Computed values

| Formula | Symmetry | System | Method | Remark | Result |
|---|---|---|---|---|---|
| tetragonal Hg3BeSe4 | I-42m | - | r2SCAN+rVV10 | - | hole mass in the lightest direction 0.55 mₑ; hole mass in the heaviest direction 0.59 mₑ; distance from the holes' edge to the other spin's 0.00 eV; holes' distance to the next band at their edge 0.00 eV |
| AgSbBr4 | C2/c | - | r2SCAN+rVV10 | - | density 5.02 g/cm³; energy above competing phases 15 meV/atom; cohesive energy 2.53 eV/atom |
| SmInO3 | Pnma | - | r2SCAN+rVV10 | - | volume 13.3 Å³ per atom |
| tetragonal Ti5Te4 | I4/m | - | GGA-PBEsol | - | density 6.70 g/cm³; energy above competing phases -76 meV/atom; states at Fermi level 0.75 per eV per atom |
| rhombohedral SrTa2O3(PO4)2 | R-3m | - | HSE06 | - | calculated least direct gap 4.22 eV; calculated band gap with spin-orbit coupling 4.15 eV |
| trigonal Hg5SeS4(11-20) slab | P3m1 | - | r2SCAN+rVV10 | - | ionization potential 5.51 eV |
| tetragonal V7In | I4/mmm | - | r²SCAN | - | share of the equilibrium shape on {001} 19.9 % |
| monoclinic AuAsTe | C2/m | - | r2SCAN+rVV10 | - | formation energy 0.01 eV per atom |
| tetragonal La2SbTe3 | P4/nmm | - | r2SCAN+rVV10 | - | density 6.88 g/cm³; energy above competing phases 7 meV/atom; cohesive energy 4.69 eV/atom; states at Fermi level 0.16 per eV per atom |
| Ba2Bi2O5 | P21/c | Ca on Bi's site | the study of a defect (r2SCAN, against HSE06's band edges) | - | defect's formation energy in mid-gap, under the growth that favours it 0.84 eV |
| Sr2AuSb | Fm-3m | - | r2SCANh | - | calculated band gap 1.15 eV |
| tetragonal RhIr4 | I4/m | - | r²SCAN | - | formation energy -0.02 eV per atom |
| Ba2Sn3O8 | C2/m | - | r2SCANh | - | formation energy -2.27 eV per atom |
| orthorhombic Ni2Ir(131) slab | Cmcm | - | RPBE | on (131), next to Ir | barrier to splitting gaseous CH4 in RPBE 0.85 eV; transition-state energy for splitting CH4 in RPBE 0.85 eV |
| orthorhombic BaCu2In5 | Immm | - | r²SCAN | - | density 7.34 g/cm³; energy above competing phases 38 meV/atom; cohesive energy 3.03 eV/atom; states at Fermi level 0.32 per eV per atom |
| monoclinic K2Ga4O7 | P21/c | - | r2SCAN+rVV10, averaged at 300 K | - | mean hole mass 8.77 mₑ |
| KSH | P21/m | (111) surface | r2SCAN+rVV10 | - | surface energy 0.26 J/m² |
| AlB2-type scandium diboride | P6/mmm | - | RPA on RPBE's orbitals, for r2SCAN's lowest face | - | surface energy by the RPA 2.60 J/m² |
| hexagonal Sc4SbTe3(10-10) slab | P63/mmc | - | r²SCAN | - | work function 3.78 eV |
| cubic MgSc2O4 | Fd-3m | - | r2SCAN0 | - | calculated least direct gap 6.91 eV; density 3.58 g/cm³; energy above competing phases 50 meV/atom |
| layered perovskite Sr2MoO4 | I4/mmm | (110) surface | r²SCAN | - | surface energy 1.10 J/m² |
| rhombohedral ScSb3Te6 | R-3m | Mo_Sc defect | the study of a defect in HSE06 (with r2SCAN+rVV10's lattice and size correction) | - | defect's donor level by HSE06, below the conduction-band bottom 1.01 eV; defect's deepest level by HSE06, from the nearer band edge 0.01 eV |
| trigonal K2Fe4O7(10-10) slab | P-31m | - | the study of adsorption in HSE06+D4 (starting from r2SCAN's structures) | - | adsorption energy of H by HSE06+D4 0.37 eV |
| Sc3Ni4Ge4 | Immm | - | r²SCAN | - | calculated band gap 0.00 eV |
| triclinic Ba4Pt3O9 | P1 | - | HSE06 | - | calculated least direct gap 3.59 eV; density 8.40 g/cm³; energy above competing phases -19 meV/atom |
| trigonal Ti9C2N4(01-14) slab | P-3c1 | - | GGA-PBEsol | - | surface energy 2.69 J/m² |
| monoclinic Sc5C(101) slab | C2/m | - | r²SCAN | - | surface energy 1.16 J/m² |
| tetragonal HfTi2P(110) slab | P42/n | - | r²SCAN | on (110), N next to Hf and Ti, H to Ti | barrier to splitting adsorbed NH3 in r2SCAN 0.48 eV; transition-state energy for splitting NH3 in r2SCAN -0.609 eV |
| orthorhombic Cu2SiSe2S | Cmc21 | - | r²SCAN | - | formation energy -0.40 eV per atom |
| triclinic CaSi2O5 | - | - | r²SCAN | - | shear modulus 83 GPa; Young's modulus 208 GPa |
| tetragonal SrCdAl3 | I-4m2 | - | r²SCAN | - | shear modulus 41 GPa; Young's modulus 99 GPa |
| tetragonal Mg2Zn3SeS4(118) slab | I-4m2 | - | r²SCAN | - | surface energy 0.61 J/m² |